Relaxed structures from a DFT study of the In vacancy at the In core of the 30° Shockley partial in InP (F-43m)

They can include metastable forms and reference structures, such as a clean host or a free molecule. Learned potentials proposed many of the starting structures, and made any amorphous part.

The defect in the dipole's cell (In287P288, charge +1), relaxed in r2SCAN:
575
Lattice="22.3452 -20.4671 0.9988 21.172 20.4671 -0.9253 0 0 16.707" pbc="T T T"
P 13.001 9.818 -0.393
In 29.913 10.628 -0.353
In 27.554 7.2 -0.26
P 27.519 9.757 -0.263
In 15.429 10.657 -0.268
P 17.895 6.401 -0.224
P 25.145 6.371 -0.204
In 20.316 7.234 -0.194
P 20.285 9.789 -0.206
In 22.7 10.628 -0.208
P 15.457 13.223 -0.239
P 22.699 13.184 -0.164
In 25.107 14.028 -0.203
In 17.887 14.055 -0.168
P 17.954 16.615 -0.074
P 25.129 16.584 -0.116
In 20.384 17.473 -0.056
In 22.948 0.419 0.035
In 15.859 0.452 0.039
P 13.523 -0.475 0.143
P 18.291 -3.825 0.21
In 20.698 -2.978 0.177
In 13.546 -3.031 0.295
In 28.006 -3.019 0.271
P 30.518 -7.2 0.411
In 11.175 -6.57 0.482
P 11.225 -4.053 0.494
P 8.739 -7.297 0.615
In 32.889 -6.18 0.569
P 32.801 -3.536 0.57
In 6.346 -3.013 0.737
In 35.266 -2.807 0.906
P 6.393 -0.448 0.874
In 4.06 0.467 0.995
P 42.955 -0.435 1.098
In 40.568 0.442 1.161
P 4.413 3.003 1.248
In 6.865 3.837 1.309
P 35.457 -0.185 1.398
P 6.927 6.395 1.427
In 36.011 3.884 1.527
P 35.967 6.426 1.55
P 9.976 -0.638 1.632
In 9.363 7.22 1.624
P 11.894 2.929 1.722
P 33.641 2.925 1.715
In 31.15 7.265 1.677
P 31.135 9.808 1.717
In 11.788 10.708 1.672
In 14.302 3.84 1.849
P 28.775 6.346 1.817
P 14.243 6.4 1.769
P 16.649 9.806 1.829
In 26.315 10.614 1.832
P 26.428 2.962 1.949
In 28.832 3.783 1.914
P 21.525 6.381 1.902
In 16.667 7.246 1.854
In 23.936 7.222 1.888
P 23.904 9.777 1.879
In 19.072 10.643 1.881
P 19.087 13.202 1.923
P 26.306 13.171 1.872
In 21.505 14.046 1.934
P 33.492 0.725 2.031
P 19.184 2.983 1.956
In 21.597 3.826 1.967
P 21.561 16.605 2.028
In 23.976 17.465 2
P 24.19 -0.443 2.115
In 12.243 0.416 2.145
In 19.348 0.433 2.139
In 26.589 0.417 2.122
In 21.956 -16.61 2.247
P 16.947 -0.419 2.19
P 19.546 -17.468 2.291
P 22.015 -14.053 2.335
In 24.431 -13.204 2.344
In 21.989 -6.39 2.347
P 21.919 -3.834 2.27
In 17.097 -2.974 2.303
In 24.332 -2.996 2.285
In 17.206 -13.192 2.394
P 17.198 -10.64 2.425
P 24.448 -10.646 2.377
In 19.608 -9.79 2.378
In 26.868 -9.799 2.426
P 19.577 -7.235 2.362
P 26.855 -7.24 2.399
In 14.748 -6.402 2.448
P 14.704 -3.845 2.41
P 29.227 -3.827 2.39
In 29.278 -6.379 2.484
In 9.96 -3.105 2.477
P 31.728 -10.668 2.573
In 12.374 -9.823 2.559
P 12.354 -7.274 2.606
P 34.149 -7.173 2.616
In 31.488 -2.527 2.632
In 7.534 -6.447 2.712
In 36.579 -6.34 2.819
P 7.559 -3.894 2.775
In 7.824 0.429 2.805
P 36.628 -3.764 2.896
In 39.095 -2.993 3.017
P 2.97 -0.441 3.102
P 39.365 -0.444 3.226
In 0.582 0.438 3.162
In 37.011 0.451 3.362
P 8.138 2.93 3.381
P 37.162 3.007 3.592
In 32.337 3.9 3.737
P 10.586 6.319 3.734
P 32.351 6.431 3.743
In 34.768 7.252 3.652
P 30.094 2.679 3.844
In 10.595 3.733 3.75
In 13 7.234 3.839
P 12.999 9.811 3.778
In 29.928 10.637 3.82
In 30.297 -0.057 3.888
In 27.566 7.213 3.903
P 27.529 9.769 3.909
In 15.422 10.669 3.901
P 15.438 13.24 3.921
P 15.525 2.981 3.975
In 17.953 3.829 4.03
In 25.215 3.818 4.032
P 17.885 6.387 3.955
P 25.155 6.373 3.97
In 20.306 7.23 3.986
P 20.283 9.788 3.971
In 22.699 10.633 3.971
P 22.712 13.193 4.013
In 25.124 14.044 3.975
In 17.872 14.055 4.011
P 22.815 2.968 4.062
P 17.931 16.614 4.112
P 25.188 16.607 4.06
In 20.359 17.466 4.125
P 27.783 -0.483 4.195
P 20.585 -0.433 4.213
In 15.659 0.435 4.241
In 22.981 0.416 4.195
P 23.138 -17.472 4.337
In 25.56 -16.611 4.343
In 18.38 -16.595 4.401
P 25.634 -14.054 4.438
In 20.813 -13.195 4.43
P 23.196 -7.246 4.444
P 25.522 -3.868 4.399
P 18.31 -3.837 4.385
In 20.712 -2.986 4.354
In 27.928 -3.031 4.429
P 13.22 -0.431 4.372
P 18.403 -14.042 4.472
In 28.058 -13.206 4.507
P 20.812 -10.64 4.465
P 28.092 -10.643 4.525
In 15.994 -9.803 4.524
In 23.228 -9.8 4.462
P 15.968 -7.251 4.519
In 18.37 -6.392 4.453
In 25.615 -6.418 4.477
In 13.471 -2.984 4.477
P 13.594 -10.673 4.612
In 30.517 -9.789 4.644
P 30.529 -7.217 4.586
P 32.979 -3.715 4.56
In 11.111 -6.364 4.668
In 32.939 -6.292 4.681
P 11.054 -3.772 4.688
P 8.733 -7.275 4.791
In 6.433 -3.005 4.906
In 33.57 0.653 4.933
In 35.428 -2.98 5.025
P 6.736 -0.444 4.999
In 4.291 0.425 5.138
P 42.872 -0.44 5.291
P 35.779 -0.452 5.393
In 40.486 0.437 5.371
P 4.449 2.98 5.415
In 6.888 3.817 5.468
P 6.936 6.38 5.59
In 35.96 3.924 5.66
P 35.978 6.46 5.732
P 33.584 3.062 5.766
In 9.366 7.211 5.794
P 11.843 2.894 5.931
In 28.871 3.689 5.91
P 28.786 6.28 5.94
In 31.147 7.239 5.858
P 31.134 9.789 5.888
In 11.791 10.685 5.853
In 14.274 3.81 6.039
P 14.227 6.377 5.952
In 16.653 7.236 6.029
P 16.639 9.801 5.998
In 26.313 10.606 6.005
P 31.525 -0.413 6.148
P 26.44 2.943 6.101
P 19.19 2.984 6.132
In 21.603 3.825 6.143
P 21.526 6.38 6.078
In 23.939 7.218 6.057
P 23.902 9.773 6.055
In 19.065 10.637 6.057
P 19.084 13.197 6.094
P 26.298 13.162 6.055
In 21.503 14.045 6.106
P 21.565 16.605 6.195
In 23.979 17.473 6.158
P 24.168 -0.45 6.301
P 16.968 -0.428 6.288
In 19.363 0.433 6.275
In 26.57 0.393 6.26
In 21.943 -16.61 6.435
P 19.534 -17.475 6.483
P 22.007 -14.052 6.514
In 24.423 -13.196 6.524
P 19.574 -7.232 6.547
In 21.986 -6.393 6.529
P 14.704 -3.857 6.536
P 21.91 -3.838 6.461
P 29.274 -3.805 6.534
In 17.095 -2.982 6.46
In 24.32 -3 6.472
In 17.213 -13.179 6.572
P 17.2 -10.629 6.61
P 24.448 -10.639 6.554
In 19.61 -9.787 6.559
In 26.872 -9.795 6.606
P 26.868 -7.234 6.574
In 14.752 -6.413 6.605
In 31.727 -2.929 6.619
In 12.103 0.408 6.568
P 31.728 -10.681 6.747
In 12.37 -9.837 6.693
P 12.355 -7.288 6.693
In 29.291 -6.367 6.653
P 34.153 -7.207 6.796
In 7.526 -6.463 6.9
In 9.923 -3.105 6.917
In 36.583 -6.386 7.024
P 7.525 -3.914 6.998
P 36.637 -3.824 7.131
In 39.075 -2.98 7.209
P 2.999 -0.431 7.191
In 7.678 0.444 7.235
In 0.604 0.436 7.279
P 39.248 -0.42 7.437
In 36.848 0.485 7.557
P 8.092 2.964 7.586
P 9.931 -0.63 7.744
P 37.09 3.027 7.743
In 34.762 7.287 7.834
In 10.562 3.75 7.948
In 32.376 3.854 7.891
P 10.575 6.329 7.915
P 32.37 6.413 7.922
In 12.994 7.23 8.021
In 27.576 7.162 8.04
P 13 9.804 7.965
In 29.915 10.613 7.988
P 30.011 2.975 8.078
P 17.89 6.406 8.132
P 25.157 6.359 8.138
P 27.527 9.728 8.068
In 15.427 10.648 8.087
In 22.695 10.628 8.148
P 15.453 13.212 8.115
In 30.201 0.439 8.162
P 15.555 2.991 8.152
P 22.827 2.967 8.236
In 25.238 3.806 8.193
In 17.969 3.852 8.203
In 20.313 7.236 8.162
P 20.278 9.792 8.15
P 22.692 13.186 8.193
In 25.102 14.028 8.152
In 17.88 14.054 8.186
P 25.123 16.585 8.242
P 27.808 -0.446 8.34
P 17.95 16.614 8.281
In 20.378 17.473 8.3
P 20.543 -0.425 8.398
In 22.952 0.414 8.374
In 15.86 0.455 8.395
P 23.147 -17.476 8.507
In 25.57 -16.616 8.505
In 20.693 -2.979 8.533
P 13.523 -0.475 8.497
In 18.332 -16.609 8.573
P 18.395 -14.052 8.649
P 25.636 -14.058 8.604
In 20.805 -13.2 8.609
P 20.818 -10.642 8.641
In 23.232 -9.796 8.64
P 23.212 -7.238 8.619
In 18.358 -6.383 8.632
In 25.63 -6.396 8.646
P 18.287 -3.826 8.566
P 25.578 -3.839 8.562
In 13.545 -3.031 8.649
In 28.003 -2.993 8.589
In 28.064 -13.222 8.674
P 28.091 -10.657 8.7
In 15.984 -9.789 8.703
P 15.951 -7.233 8.701
P 13.574 -10.628 8.793
In 30.515 -9.801 8.816
P 30.525 -7.228 8.761
In 11.174 -6.574 8.833
P 11.225 -4.057 8.847
P 32.98 -3.757 8.778
In 32.946 -6.334 8.868
P 8.74 -7.309 8.963
In 6.343 -3.016 9.094
In 35.415 -2.934 9.219
P 6.389 -0.45 9.232
P 42.931 -0.433 9.446
In 4.053 0.463 9.354
In 40.532 0.431 9.503
P 35.623 -0.395 9.618
P 4.412 2.998 9.605
In 6.863 3.833 9.666
P 6.923 6.39 9.782
In 35.93 3.899 9.859
P 35.975 6.446 9.901
P 9.976 -0.64 9.987
P 33.53 3.115 10
In 9.36 7.211 9.979
In 31.162 7.265 10.019
In 11.79 10.682 10.04
P 11.894 2.929 10.078
P 14.239 6.406 10.133
P 28.777 6.372 10.149
P 31.14 9.811 10.064
In 14.301 3.845 10.207
In 28.834 3.817 10.193
In 23.95 7.215 10.231
In 16.665 7.25 10.213
P 16.641 9.812 10.193
P 23.911 9.771 10.227
In 19.066 10.647 10.239
In 26.324 10.603 10.165
P 26.31 13.162 10.217
P 31.273 -0.472 10.302
P 19.193 2.987 10.309
P 26.44 2.961 10.295
In 21.611 3.825 10.317
P 21.534 6.38 10.252
P 19.075 13.207 10.285
In 21.496 14.049 10.291
In 26.589 0.409 10.417
P 21.548 16.608 10.391
In 23.966 17.465 10.357
P 16.954 -0.414 10.545
P 24.188 -0.441 10.465
In 12.243 0.416 10.5
In 19.358 0.437 10.494
P 19.526 -17.478 10.642
In 21.937 -16.617 10.601
P 21.927 -3.832 10.622
In 24.341 -2.993 10.629
In 33.509 0.651 10.638
P 22.007 -14.06 10.688
In 17.207 -13.183 10.747
In 24.425 -13.21 10.698
P 24.444 -10.65 10.73
In 19.612 -9.786 10.73
P 19.581 -7.23 10.714
P 26.852 -7.248 10.748
In 21.993 -6.387 10.698
P 29.228 -3.842 10.723
In 17.098 -2.969 10.658
P 17.203 -10.631 10.778
In 26.864 -9.807 10.779
In 14.75 -6.397 10.802
In 29.274 -6.401 10.828
P 14.706 -3.84 10.764
In 9.96 -3.107 10.829
In 31.645 -2.965 10.789
P 31.724 -10.68 10.928
In 12.376 -9.816 10.913
P 12.356 -7.268 10.959
P 34.154 -7.21 10.991
In 7.538 -6.457 11.063
P 7.56 -3.902 11.128
In 36.588 -6.389 11.199
In 7.824 0.428 11.16
P 36.646 -3.828 11.299
In 39.094 -3.003 11.383
P 2.951 -0.44 11.458
In 0.556 0.434 11.517
P 39.362 -0.453 11.593
In 36.981 0.388 11.692
P 8.14 2.929 11.737
P 37.106 2.97 11.907
In 34.785 7.283 12.003
In 10.595 3.735 12.106
In 32.388 3.992 12.113
P 10.586 6.322 12.091
P 32.359 6.513 12.124
In 12.996 7.244 12.206
In 27.566 7.237 12.237
P 12.99 9.826 12.164
In 29.942 10.63 12.176
P 15.529 2.984 12.329
P 30.048 2.97 12.279
P 17.889 6.389 12.308
P 25.166 6.373 12.322
In 20.312 7.229 12.335
P 20.287 9.788 12.322
P 27.533 9.787 12.256
In 22.705 10.631 12.319
In 15.419 10.668 12.276
P 15.427 13.238 12.321
In 25.128 14.037 12.322
In 30.124 0.396 12.406
P 22.831 2.974 12.417
In 17.958 3.83 12.382
In 25.234 3.818 12.381
P 22.714 13.191 12.362
In 17.862 14.058 12.38
P 25.189 16.602 12.41
P 17.911 16.618 12.495
In 20.343 17.468 12.492
P 27.744 -0.453 12.557
P 20.6 -0.427 12.57
In 15.662 0.437 12.594
In 23 0.423 12.551
P 23.128 -17.476 12.688
In 18.327 -16.618 12.741
In 25.552 -16.613 12.696
P 18.318 -3.829 12.738
P 25.559 -3.845 12.74
In 20.721 -2.98 12.706
P 13.223 -0.428 12.726
P 18.396 -14.057 12.821
P 25.629 -14.056 12.791
In 20.805 -13.201 12.782
P 20.814 -10.642 12.817
In 23.229 -9.796 12.815
P 23.205 -7.238 12.795
In 18.379 -6.383 12.806
In 25.624 -6.402 12.824
In 13.472 -2.98 12.831
In 27.976 -3 12.78
In 28.055 -13.207 12.861
P 28.089 -10.644 12.88
In 16.006 -9.788 12.876
P 15.976 -7.238 12.872
P 30.527 -7.217 12.938
P 13.607 -10.646 12.968
In 30.515 -9.791 12.995
In 11.113 -6.361 13.022
In 32.942 -6.3 13.048
P 11.056 -3.769 13.042
P 32.971 -3.713 12.955
P 8.739 -7.28 13.145
In 6.433 -3.007 13.256
In 35.441 -2.963 13.399
P 6.732 -0.445 13.35
In 33.613 0.671 13.432
In 4.287 0.426 13.487
P 42.851 -0.438 13.657
In 40.457 0.433 13.745
P 35.834 -0.457 13.835
P 4.449 2.981 13.766
In 6.888 3.821 13.82
P 6.938 6.386 13.944
In 35.971 3.923 14.002
P 35.989 6.463 14.079
In 9.367 7.222 14.148
P 33.589 3.108 14.168
In 11.776 10.74 14.23
P 11.845 2.896 14.285
In 28.823 3.872 14.323
P 14.23 6.378 14.308
P 28.77 6.412 14.333
In 31.175 7.26 14.256
P 31.144 9.808 14.264
In 14.275 3.811 14.392
P 21.531 6.381 14.429
In 16.658 7.234 14.384
In 23.944 7.22 14.408
P 16.646 9.797 14.36
P 23.906 9.774 14.405
In 19.071 10.635 14.409
In 26.317 10.608 14.36
P 19.09 13.195 14.449
P 26.301 13.163 14.406
P 31.508 -0.396 14.501
P 19.194 2.985 14.483
P 26.446 2.971 14.485
In 21.607 3.826 14.494
In 21.508 14.044 14.458
P 21.569 16.603 14.547
In 23.983 17.472 14.508
P 16.972 -0.426 14.64
In 19.368 0.434 14.627
In 26.57 0.418 14.641
P 24.18 -0.44 14.675
P 19.516 -17.476 14.821
In 21.93 -16.612 14.781
P 21.926 -3.829 14.81
In 17.099 -2.979 14.812
In 24.339 -2.995 14.816
P 22.003 -14.054 14.867
In 17.221 -13.173 14.92
In 24.419 -13.196 14.877
P 24.446 -10.638 14.907
In 19.617 -9.781 14.911
P 19.582 -7.226 14.9
P 26.859 -7.232 14.927
In 21.995 -6.385 14.881
P 14.708 -3.851 14.89
P 29.244 -3.812 14.896
In 12.103 0.41 14.921
P 17.208 -10.623 14.962
In 26.868 -9.794 14.96
P 12.36 -7.277 15.05
In 14.757 -6.406 14.959
In 29.28 -6.377 15.003
In 31.66 -2.918 14.995
P 31.727 -10.666 15.104
In 12.38 -9.824 15.051
P 34.113 -7.131 15.211
In 7.53 -6.463 15.251
P 7.527 -3.914 15.348
In 9.924 -3.103 15.27
In 36.559 -6.344 15.41
P 3.002 -0.431 15.543
P 36.571 -3.77 15.56
In 39.037 -2.973 15.588
In 0.608 0.438 15.629
In 7.679 0.446 15.585
P 39.24 -0.416 15.848
P 8.093 2.967 15.937
In 36.846 0.514 15.965
P 9.932 -0.629 16.095
P 37.117 3.047 16.092
In 30.067 0.626 16.25
In 34.775 7.286 16.181
In 10.563 3.755 16.3
In 32.468 3.825 16.315
P 10.577 6.336 16.268
P 32.393 6.39 16.323
In 12.995 7.24 16.371
P 15.556 2.987 16.502
P 30.035 3.1 16.461
P 22.817 2.97 16.596
In 17.969 3.848 16.554
In 25.221 3.82 16.564
P 20.542 -0.425 16.753
P 27.846 -0.446 16.755
P 23.147 -17.472 16.851
In 18.359 -16.599 16.926
In 25.57 -16.611 16.853
P 25.575 -3.827 16.919
P 25.639 -14.053 16.955
P 18.4 -14.044 17.001
In 20.811 -13.193 16.964
In 28.067 -13.212 17.027
P 20.821 -10.636 16.996
In 23.236 -9.79 16.996
P 23.215 -7.231 16.974
In 18.361 -6.382 16.985
In 25.634 -6.388 17.007
P 13.579 -10.63 17.149
P 28.096 -10.645 17.054
In 15.989 -9.789 17.055
P 15.953 -7.233 17.054
In 30.52 -9.78 17.172
